Computed values

TiCu₂ (Fd-3m); DFT-HSE06; density of states within about 0.4 eV of the Fermi level 0.430 states/eV per atom; spin polarisation near the Fermi level -2.12 %; largest spin moment on one atom 1.733 μB
Cd₅ZnS₄TeSe (Pm); DFT-PBEsol; volume 25.8 Å³ per atom
Na2IrO4 (C2/m), (001) surface, 15.7 Å film; DFT-r2SCAN; density of states within about 0.2 eV of the Fermi level 0.508 states/eV per atom; spin polarisation near the Fermi level 99.49 %; largest spin moment on one atom 0.541 μB
211 MAX phase Ta₂AlC, substitutional beryllium impurity at the aluminum site, 25% Be doping; DFT-r2SCAN; lattice constant a 3.088 Å; lattice constant c 13.54 Å; mean distance from the doped site to its 12 nearest neighbours 2.834 Å; change in volume per atom -2.029 %
Ti2NbIn (Fm-3m); r2SCAN+rVV10; volume 17.8 Å³ per atom
Cr₃HfTi₂N₆ (P3m1), substitutional manganese impurity at the chromium site (site 1 of 3), on 1 of 12 sublattice sites; DFT-r2SCAN; lattice constant a 3.038 Å; lattice constant c 14.52 Å; mean distance from the doped site to its 6 nearest neighbours 2.175 Å; change in volume per atom 0.642 %
CoGaSn (F-43m); PBEsol+DMFT; largest lasting moment of a d shell in the paramagnet 0.149 μB; largest instantaneous moment of a d shell 1.337 μB
WMo₂Se₂Te₄ (P-6m2), substitutional arsenic impurity at the tellurium site (site 2 of 2), on 1 of 16 sublattice sites; DFT-r2SCAN (remark: doubtful: it includes the strain energy of another functional's geometry); substitution energy 0.72 eV
Sc2Co3RhSn2 (Fmmm); MACE-MPA-0 (machine-learned potential); bulk modulus 119 GPa
CaIrCoSi₂ (100) surface (I-4m2), film 5.9 angstroms in thickness; DFT-PBEsol; density of states within about 0.2 eV of the Fermi level 0.774 states/eV per atom
CoPSe (P2₁3), neutral cobalt antisite on the selenium site, supercell of 48 atoms; DFT-HSE06 (remark: doubtful); computed widest gap near the Fermi level 0.623 eV; computed gap between filled and empty levels 0.000 eV; net spin moment of the cell 1 μB; largest spin moment on one atom 2.091 μB
Sc₅RhAu₄ (110) surface (P4/mmm), film 7.0 angstroms in thickness; DFT-r2SCAN; density of states within about 0.2 eV of the Fermi level 0.770 states/eV per atom